Q: What does HSE06 on r2SCAN geometries give for an In atom (bonded to 5 O and 1 H; to 6 O without the defect; 2.02 Å from the defect) at an O vacancy holding one H (charge +1; as H on metal; the missing O was bonded to 2 In and 1 Ga; nearest metals Ga at 1.9 Å, In at 2.0 Å, In at 2.4 Å, Ga at 3.3 Å and Zn at 3.4 Å) in InGaZnO$_4$ (amorphous, quench rate = 3 K/ps) (remark: such values missed their lab check, which had only other elements; a learned potential made the glass)?
A: The ¹¹⁵In C_Q is -165 MHz.